rhombohedral Ag5As (No. 155)
functional: DFT (r2SCAN)
remark: doubtful: it includes the strain energy of another functional's geometry
energy of formation: 0.08 eV per atom

beta-VLi3O4
functional: DFT (r2SCAN)
remark: doubtful: it includes the strain energy of another functional's geometry
energy of formation: -2.60 eV per atom

tetragonal Ti2FeKO6 (No. 123)
functional: DFT (r2SCAN)
energy of formation: -2.36 eV per atom

1T-PdSe2
functional: rVV10
energy of formation: -0.26 eV per atom